Q: What does hybrid DFT (HSE06) give for the Zr-Ni-Cu compound Zr4NiCu (space group I422, No. 97)?
A: The near-Fermi-level density of states (DOS, window half-width ≈ 0.2 eV) is 0.784 states/eV per atom.

Q: What does PBEsol+SOC give for the (100) surface of NdNi2Sb2 (neodymium nickel antimonide) (space group P4/nmm, No. 129) (t_film = 4.4 Å)?
A: The near-Fermi-level density of states (DOS, window half-width ≈ 0.2 eV) is 1.304 states/eV per atom, the maximum atom-resolved spin moment is 3.043 Bohr magnetons and the maximum magnitude of the site-projected orbital moment is 2.081 Bohr magnetons.

Q: What does hybrid DFT (HSE06) give for the (010) surface of V-Cu compound V3Cu (space group Cmmm, No. 65) (t_film = 9.7 Å)?
A: The near-Fermi-level density of states (DOS, window half-width ≈ 0.2 eV) is 0.656 states/eV per atom.

Task: estimate the DFT-PBEsol result for the (11-20) surface of TaW3N4 (tantalum tungsten nitride) (space group P-6m2, No. 187) (t_film = 4.3 Å).
Answer: near-Fermi-level density of states (DOS, window half-width ≈ 0.2 eV) 0.648 states/eV per atom

Task: estimate the DFT (r2SCAN) result for the Au-Ag-Sn compound Au4Ag4Sn (space group I4/mmm, No. 139) (remark: doubtful).
Answer: near-Fermi-level density of states (DOS, window half-width ≈ 0.2 eV) 0.227 states/eV per atom

Task: estimate the r²SCAN+SOC result for the (001) surface of Pt-Ag compound Pt7Ag4 (space group C2/m, No. 12) (t_film = 13.4 Å).
Answer: near-Fermi-level density of states (DOS, window half-width ≈ 0.2 eV) 0.803 states/eV per atom

Task: estimate the DFT (LDA) result for a (110)-oriented slab of Sc-Ru-Ag compound Sc3RuAg2 (roughly 9 angstroms thick, using the ordered phase's crystallographic axes).
Answer: near-Fermi-level density of states (DOS, window half-width ≈ 0.2 eV) 0.898 states/eV per atom

Task: estimate the hybrid DFT (HSE06) result for a (10-11)-oriented slab of Pt2B (platinum boride) (~10 Å thick, outermost Pt replaced by Ni).
Answer: near-Fermi-level density of states (DOS, window half-width ≈ 0.2 eV) 0.280 states/eV per atom

Task: estimate the rMS-RPBEl result for the (10-11) surface of In2Se (space group P-3m1) (8.9 Å film).
Answer: near-Fermi-level density of states (DOS, window half-width ≈ 0.2 eV) 0.351 states/eV per atom

Task: estimate the DFT-PBEsol result for the (100) surface of LaTaGe (lanthanum tantalum germanide) (space group P4/nmm, No. 129) (t_film = 8.1 Å).
Answer: near-Fermi-level density of states (DOS, window half-width ≈ 0.2 eV) 0.892 states/eV per atom

Task: estimate the DFT (r2SCAN) result for the (001) surface of V3B3C (space group Cmcm, No. 63) (t_film = 7.4 Å).
Answer: near-Fermi-level density of states (DOS, window half-width ≈ 0.2 eV) 0.511 states/eV per atom

Task: estimate the optB88-vdW result for the Mg-Zr-Ag compound MgZrAg (space group P4/nmm, No. 129).
Answer: near-Fermi-level density of states (DOS, window half-width ≈ 0.2 eV) 0.416 states/eV per atom

Task: estimate the DFT-PBEsol result for the (110) surface of Rh2ZnGe (rhodium zinc germanide) (space group Fm-3m, No. 225) (t_film = 6.3 Å).
Answer: near-Fermi-level density of states (DOS, window half-width ≈ 0.2 eV) 0.543 states/eV per atom

Q: What does r²SCAN+SOC give for the (110) surface of Ir-Rh compound IrRh3 (space group Pmmm, No. 47) (t_film = 10.9 Å) (remark: doubtful)?
A: The near-Fermi-level density of states (DOS, window half-width ≈ 0.2 eV) is 1.325 states/eV per atom.

Task: estimate the hybrid DFT (HSE06) result for the (10-11) surface of Mg-Pt-Ga compound MgPt3Ga3 (space group R-3, No. 148) (t_film = 11.0 Å).
Answer: near-Fermi-level density of states (DOS, window half-width ≈ 0.2 eV) 0.260 states/eV per atom

Task: estimate the vdW-DF-cx result for the Pd-Cu-Sn compound PdCu2Sn2 (space group P-6m2, No. 187).
Answer: near-Fermi-level density of states (DOS, window half-width ≈ 0.2 eV) 0.295 states/eV per atom

Q: What does v2-sregTM give for the (110) surface of MgAuSb (magnesium gold antimonide) (space group F-43m, No. 216) (t_film = 11.4 Å)?
A: The near-Fermi-level density of states (DOS, window half-width ≈ 0.2 eV) is 0.218 states/eV per atom.

Q: What does BEEF-vdW give for the (100) surface of Ti-Co compound Ti4Co (space group I4/m, No. 87) (t_film = 10.5 Å)?
A: The near-Fermi-level density of states (DOS, window half-width ≈ 0.2 eV) is 1.280 states/eV per atom.

Task: estimate the DFT (r2SCAN) result for a (010) film of Cu2GeTe3 (about 13 Å thick).
Answer: near-Fermi-level density of states (DOS, window half-width ≈ 0.2 eV) 0.148 states/eV per atom

Q: What does DFT-PBEsol give for the Ta-Mn-Al compound TaMn5Al4 (space group P4/mmm, No. 123)?
A: The near-Fermi-level density of states (DOS, window half-width ≈ 0.2 eV) is 0.849 states/eV per atom, the spin polarization ratio near the Fermi energy is -77.52 %, the Hill shear modulus is 74.81 GPa, the Young's modulus (Voigt–Reuss–Hill average) is 196.6 GPa, the elastic stiffness coefficient c11 is 236.4 GPa and the elastic stiffness coefficient c12 is 170.0 GPa.

Q: What does DFT-PBEsol give for a (001) film of Pd4Au5 (about 12 Å thick ({100} on the underlying cubic axes))?
A: The near-Fermi-level density of states (DOS, window half-width ≈ 0.2 eV) is 0.721 states/eV per atom.

Task: estimate the MS1 result for LaFeCN (space group P4/nmm).
Answer: near-Fermi-level density of states (DOS, window half-width ≈ 0.2 eV) 0.359 states/eV per atom

Q: What does HSE03 give for the (010) surface of LaY2RhPd2Sn3 (space group Amm2) (6.5 Å film)?
A: The near-Fermi-level density of states (DOS, window half-width ≈ 0.2 eV) is 0.431 states/eV per atom.

Task: estimate the mTASK result for the (10-10) surface of In2GaP2As (space group P-3m1, No. 164) (t_film = 9.9 Å).
Answer: near-Fermi-level density of states (DOS, window half-width ≈ 0.2 eV) 0.142 states/eV per atom

Q: What does mBEEF give for a (100)-oriented slab of HfNb2Si2 (hafnium niobium silicide) (~10 Å thick, indexed on the ordered crystal's axes, outermost Nb replaced by Ta)?
A: The near-Fermi-level density of states (DOS, window half-width ≈ 0.2 eV) is 0.634 states/eV per atom.

Task: estimate the HISS result for the (10-10) surface of Pd-Ni-Cu compound PdNiCu2 (space group R-3m, No. 166) (t_film = 5.2 Å).
Answer: near-Fermi-level density of states (DOS, window half-width ≈ 0.2 eV) 0.259 states/eV per atom, spin polarization ratio near the Fermi energy -3.57 % and maximum atom-resolved spin moment 1.013 Bohr magnetons

Q: What does DFT-PBEsol give for the (10-10) surface of Mg-Y-Pd-Au compound Mg3Y3Pd2Au (space group P-62m, No. 189) (t_film = 19.3 Å)?
A: The near-Fermi-level density of states (DOS, window half-width ≈ 0.2 eV) is 0.823 states/eV per atom.

Q: What does DFT-PBEsol give for the (101) surface of FeRh5Pt4 (space group P4/mmm) (10.7 Å film) (remark: not the ground state)?
A: The near-Fermi-level density of states (DOS, window half-width ≈ 0.2 eV) is 1.651 states/eV per atom, the spin polarization ratio near the Fermi energy is 4.01 % and the maximum atom-resolved spin moment is 2.856 Bohr magnetons.

Q: What does hybrid DFT (HSE06) give for the (11-20) surface of V2PdAgS4 (vanadium palladium silver sulfide) (space group P-3m1, No. 164) (t_film = 6.2 Å)?
A: The near-Fermi-level density of states (DOS, window half-width ≈ 0.2 eV) is 0.228 states/eV per atom.

Q: What does hybrid DFT (HSE06) give for the (10-10) surface of Fe-Co-Pt-Ni compound Fe2Co2PtNi (space group P-3m1, No. 164) (t_film = 3.5 Å)?
A: The near-Fermi-level density of states (DOS, window half-width ≈ 0.2 eV) is 0.319 states/eV per atom, the spin polarization ratio near the Fermi energy is -17.67 % and the maximum atom-resolved spin moment is 3.358 Bohr magnetons.

Task: estimate the DFT (r2SCAN) result for the (110) surface of BaAu2InSn (space group P4/nmm) (4.9 Å film).
Answer: near-Fermi-level density of states (DOS, window half-width ≈ 0.2 eV) 0.639 states/eV per atom

Task: estimate the DFT-PBEsol result for the (101) surface of rutile vanadium dioxide (space group P42/mnm, No. 136) (t_film = 9.5 Å).
Answer: near-Fermi-level density of states (DOS, window half-width ≈ 0.2 eV) 0.373 states/eV per atom, spin polarization ratio near the Fermi energy 88.58 % and maximum atom-resolved spin moment 1.119 Bohr magnetons